When rocksalt MgO with 1 Mg replaced by Be in a supercell of 16 formula units (stress-free R3m crystal, a ≤ b ≤ c along the pseudocubic cell edges) is calculated with LDA (remark: not checked against measurements; includes local shifts around the defects), the mean polar off-centring of magnesium along the a axis is 0.016 Å, the average Mg polar off-centering along b is 0.016 Å, the mean Mg polar displacement along the c axis is 0.016 Å and the ionic polarisation (point-charge model, formal valences) is 10.5 μC cm⁻².
We ran r²SCAN+rVV10 on rocksalt MgO with 4 Mg replaced by Be in a supercell of 16 formula units (single SQS, (111) film under -1% biaxial strain, space group P1, pseudocubic axes a ≤ b ≤ c) (remark: not checked against measurements; for one orientation of the dopants; includes local shifts around the defects) and found that its mean polar off-centring of magnesium along the a axis is 0.043 Å, its average Mg polar off-centering along b is 0.047 Å, its mean Mg polar displacement along the c axis is 0.071 Å and its ionic polarisation (point-charge model, formal valences) is 50.4 μC cm⁻².
We ran r²SCAN+rVV10 on a (110)-oriented rock-salt MgO/BeO superlattice (5 and 1 cation planes in turn, stress-free, space group Pm, pseudocubic axes a ≤ b) (remark: not checked against measurements) and found that its mean polar off-centring of magnesium along the a axis is 0.017 Å, its average Mg polar off-centering along b is 0.017 Å, its mean Mg polar displacement along the c axis is 0.074 Å and its ionic polarisation (point-charge model, formal valences) is 35.2 μC cm⁻².